Q: What does r2SCAN+rVV10 give for a single H adatom on Mo(100) (remark: this method missed its lab check on barriers; the search for paths was incomplete; the slab's magnetism may be an artefact)?
A: The minimum activation energy for surface diffusion by hopping is 0.264 eV and the hopping diffusion barrier along the second easiest direction is 0.264 eV.

Task: estimate the rev-vdW-DF2 result for a single Ru adatom on monolayer h-BN under 1.5% of biaxial tension (remark: the same calculation in r2SCAN+rVV10 missed its lab check on barriers).
Answer: minimum activation energy for surface diffusion by hopping 0.387 eV

Task: estimate the PBEsol result for an adsorbed Ir monomer on compressively strained Al(111) (3%, biaxial) (remark: not checked against measurements).
Answer: minimum activation energy for surface diffusion by hopping 0.201 eV and barrier for replacement of a surface-layer atom by the adatom (exchange process) 0.521 eV

Q: What does PBEsol give for a single Cu adatom on two layers of pseudomorphic Ru on Pt(111) (remark: not checked against measurements; the added element's arrangement is assumed)?
A: The minimum activation energy for surface diffusion by hopping is 0.136 eV.

Q: What does PBEsol give for a single Ni adatom on W(211) (remark: the same calculation in r2SCAN+rVV10 missed its lab check on barriers; the search for paths was incomplete)?
A: The minimum activation energy for surface diffusion by hopping is 0.501 eV and the hopping diffusion barrier along the second easiest direction is 1.287 eV.

Q: What does r2SCAN+rVV10 give for a lone Al ad-atom on Re(0001) (remark: this method missed its lab check on barriers)?
A: The minimum activation energy for surface diffusion by hopping is 0.254 eV.

Q: What does RPBE give for a single Zr adatom on Cu(100) (remark: the same calculation in r2SCAN+rVV10 missed its lab check on barriers)?
A: The minimum activation energy for surface diffusion by hopping is 0.436 eV and the barrier for replacement of a surface-layer atom by the adatom (exchange process) is 0.494 eV.

Q: What does RPBE give for a single Os adatom on Rh(110) (remark: the same calculation in r2SCAN+rVV10 missed its lab check on barriers; functionals disagree on its spin)?
A: The minimum activation energy for surface diffusion by hopping is 0.597 eV, the hopping diffusion barrier along the second easiest direction is 1.809 eV and the barrier for replacement of a surface-layer atom by the adatom (exchange process) is 0.562 eV.

Task: estimate the RPBE result for a lone Pb ad-atom on Ir(100) (remark: the same calculation in r2SCAN+rVV10 missed its lab check on barriers).
Answer: minimum activation energy for surface diffusion by hopping 0.457 eV